## AgBiSeTe in R3m, rhombohedral, +1.2% biaxial strain in the (11-20) plane
revPBE+D3(BJ) results
remark: doubtful: the k-points may have missed a band edge, or a crossing of bands
electron effective mass: 0.41 m_e

## ordered Cd0.5Mg0.5S0.5Se0.5 in P3m1, trigonal, +0.5% biaxial strain in the (11-20) plane
LDA results
electron effective mass: 0.14 m_e

## molybdenum diselenide (MoSe2), 2D sheet, on the lattice of MoS2
PBE+SOC results
electron effective mass: 0.53 m_e

## Ba2TiSnO6 in P4/mmm, tetragonal, at 16 GPa
LAK results
remark: doubtful
electron effective mass: 2.67 m_e

## ordered In0.5Al0.5As0.5P0.5 in R3m, rhombohedral
PBEsol results
electron effective mass: 0.08 m_e

## Ge2ZrSiO6 in Amm2, orthorhombic
r2SCAN results
electron effective mass: 0.48 m_e

## gallium telluride (GaTe), 2D sheet, +0.8% biaxial strain in its plane
LDA results
electron effective mass: 0.26 m_e

## WSO6 in I4/mmm, tetragonal, at 7.5 GPa
PBEsol results
electron effective mass: 0.45 m_e

## ordered Cd0.2Zn0.8S in I-4m2, tetragonal
PBE results
electron effective mass: 0.16 m_e

## Ge2SeTe in Pmn21
LDA results
electron effective mass: 0.33 m_e

## copper(I) sulfide (Cu2S) in Pn-3m, cubic
PBEsol results
electron effective mass: 0.20 m_e

## SnGe4SeTe4 in R3m, -1.2% biaxial strain in the (0001) plane
rVV10 results
remark: doubtful
electron effective mass: 0.23 m_e

## Ba3ZnTa2O9 in P-3m1
PBEsol results
electron effective mass: 0.79 m_e

## titanium orthosilicate (TiSiO4) in P2, monoclinic
revPBE results
remark: doubtful
electron effective mass: 5.46 m_e

## Ge2PBr, 2D sheet, +2% biaxial strain in its plane
PBEsol results
electron effective mass: 0.18 m_e

## zirconium tetrachloride (ZrCl4) in P2/c, monoclinic, +1.5% shear strain between [010] and [001]
PBE+D3(BJ) results
remark: doubtful
electron effective mass: 3.19 m_e